We ran HSE12s on Pt2CoCr (P4/mmm, #123) (under biaxial strain of +4.5% in the (001) plane) (remark: doubtful: it relaxed to a cell whose proportions differ from the given one's by over 8%) and found that its DOS within ~0.2 eV of EF is 0.499 states/eV per atom, its spin polarization near EF is 1.84 %, its maximum site-projected spin moment is 3.825 Bohr magnetons, its elastic strain energy is 182.4 meV atom⁻¹ and its average in-plane stress (σxx + σyy)/2 (tensile > 0) is -0.560 GPa.
We ran HSE12s on TaCoNiGa (F-43m) (remark: doubtful: a missing or small moment may come from starting with too little spin, or none) and found that its DOS within ~0.2 eV of EF is 0.762 states/eV per atom and its average electron speed at the Fermi level is 2.765 10⁵ m/s.
When manganese distannide (MnSn2) (I4/mmm, #139) is calculated with LDA (remark: not the ground state), the DOS within ~0.2 eV of EF is 0.901 states/eV per atom, the average electron speed at the Fermi level is 4.415 10⁵ m/s, the spin polarization near EF is -41.93 % and the maximum site-projected spin moment is 3.100 Bohr magnetons. In experiments on MnSn2 (CuAl2 (C16) type, I4/mcm), the ordered moment is 2.36 μB (for Mn, 77 K, neutron diffraction).
When Nb5Te2 (I4/mmm, #139) (under biaxial strain of +2% in the (001) plane) is calculated with rev-vdW-DF2, the DOS within ~0.2 eV of EF is 0.873 states/eV per atom and the average in-plane stress (σxx + σyy)/2 (tensile > 0) is 4.619 GPa.
We ran LDA on Sb3GaS4Te2 (Cm, #8) and found that its DOS within ~0.2 eV of EF is 0.308 states/eV per atom.
We ran HISS on PdZr3 (Pm-3n, #223) and found that its DOS within ~0.2 eV of EF is 0.808 states/eV per atom, its G_Hill is 25.57 GPa, its polycrystalline Young's modulus (Hill) is 71.77 GPa, its C11 is 189.9 GPa, its C12 is 91.14 GPa and its C44 is 15.91 GPa.
We ran r²SCAN+SOC on La3O (P6322, #182) and found that its DOS within ~0.2 eV of EF is 1.074 states/eV per atom.
When Mn4YBaP4 (P4/mmm, #123) (at a pressure of 4.5 GPa) is calculated with r²SCAN, the DOS within ~0.2 eV of EF is 0.371 states/eV per atom, the spin polarization near EF is -9.60 % and the maximum site-projected spin moment is 2.020 Bohr magnetons.
When CoFe3N4 (P-43m, #215) (under biaxial strain of +1.5% in the (001) plane) is calculated with r²SCAN, the DOS within ~0.2 eV of EF is 0.447 states/eV per atom, the elastic strain energy is 3.972 meV atom⁻¹ and the average in-plane stress (σxx + σyy)/2 (tensile > 0) is 4.578 GPa.
We ran PBEsol+SOC on RhMn (Pm-3m, #221) and found that its DOS within ~0.2 eV of EF is 0.774 states/eV per atom, its maximum site-projected spin moment is 3.386 Bohr magnetons and its largest single-atom μ_orb (magnitude) is 0.024 Bohr magnetons. Experimentally, RhMn (tetragonal CuAu (L1_0) type, P4/mmm) has an ordered moment of 2.3 μB (for Mn, 77 K, neutron diffraction).
We ran GGA-PBEsol on GaMg2Zr (I4/mmm, #139) and found that its DOS within ~0.2 eV of EF is 0.992 states/eV per atom and its average electron speed at the Fermi level is 3.089 10⁵ m/s.
When AlSc4SeS2 (P2/m, #10) is calculated with HSE12s, the DOS within ~0.2 eV of EF is 0.345 states/eV per atom.
We ran r²SCAN+D3(BJ)-ATM on Ru2TaZr (P4/mmm, #123) (under uniaxial strain of +2.4% in the [100] direction) and found that its DOS within ~0.2 eV of EF is 0.855 states/eV per atom, its average electron speed at the Fermi level is 3.175 10⁵ m/s and its σ (uniaxial, tension positive) is 2.797 GPa.
We ran GGA-PBEsol on Pd2Pt3Fe2 (C2/m, #12) (lattice fixed to that of Fe2Pt3Ni2) and found that its DOS within ~0.2 eV of EF is 0.982 states/eV per atom, its spin polarization near EF is -12.85 % and its maximum site-projected spin moment is 2.849 Bohr magnetons.
When columbium (Nb) is calculated with r²SCAN, the DOS within ~0.2 eV of EF is 1.477 states/eV per atom and the average electron speed at the Fermi level is 5.775 10⁵ m/s.
When Cu2InRh (Pmm2, #25) is calculated with HSE, the DOS within ~0.2 eV of EF is 0.317 states/eV per atom, the G_Hill is 45.20 GPa, the polycrystalline Young's modulus (Hill) is 121.3 GPa, the isotropic Poisson ratio (VRH) is 0.342, the longitudinal sound velocity vl (polycrystalline) is 4.396 km/s and the polycrystalline transverse sound velocity is 2.152 km/s.